formula & space group & system & theory & remark & mean electron mass [electron masses] \\
\hline
TeO2 & Ima2 & +4.5% shear strain between [001] and [100] & DFT (PBEsol) & - & 0.46 \\
Sc2GeO5 & C2/c & +1% uniaxial strain along [010] & WC & - & 0.95 \\
YbIn₂O₄ & C2/m & +4.5% shear strain between [0001] and [1-100] & r2SCAN meta-GGA & - & 0.26 \\
MnAl₂GeO₆ & R3 & - & HISS & - & 0.41 \\
Sn₂SeTe & Pmn2₁ & +2.4% uniaxial strain along [100], other dimensions held & rev-vdW-DF2 & - & 0.21 \\
C₅H₄Br₂OS₂ & C2/c & at 3 GPa & HSE06+D3(BJ) & - & 0.89 \\
C₆H₁₆I₂N₂Pd & C2/c & at 1 GPa & r2SCAN meta-GGA & - & 1.08 \\
Rb2LiAuH6 & I4/mmm & -0.5% uniaxial strain along [100] & HSE06 hybrid DFT & doubtful: two programs disagree under PBEsol & 0.89 \\
Bi₁₂HfO₂₀ & I23 & +3.6% biaxial strain in the (001) plane & TPSS & - & 0.59 \\
Al₇PAs₆ & R3m & - & DFT (PBEsol) & - & 0.32 \\
PbCdS₂ & P3m1 & at 1 GPa & r2SCAN meta-GGA & - & 0.42 \\
Pb₃Cd₂S₅ & R3m & - & r2SCAN+rVV10 & - & 0.27 \\
PbAt2 & P63mc & - & rev-vdW-DF2 & - & 0.20 \\
Pb₃CdSSe₃ & Imm2 & +2% uniaxial strain along [100] & r2SCAN meta-GGA & doubtful & 0.19 \\
Cu₂GaScS₄ & I4̄ & - & WC & - & 0.80 \\
LuBiC₃N₆ & R3 & -2% biaxial strain in the (0001) plane & HSE06 hybrid DFT & - & 1.04 \\